HSE06 gives a Ga dangling bond with three N back-bonds where Si replaces the Ga, near the Si$_3$N$_4$/Al$_{0.25}$Ga$_{0.75}$N interface on the polar faces (interface 1: metal-face Al$_{0.25}$Ga$_{0.75}$N(0001)/Si$_3$N$_4$, 0.6 Å into Al$_{0.25}$Ga$_{0.75}$N) (remark: one site in one model; the defect moves or rebonds away from this site; a hybrid's energy for a metal is a doubtful reference; not checked against measurements) a passivation reaction energy (negative if exothermic) exchanging atoms with Si and α-Ga (Fermi level at mid-gap of Al0.25Ga0.75N) of -0.51 eV.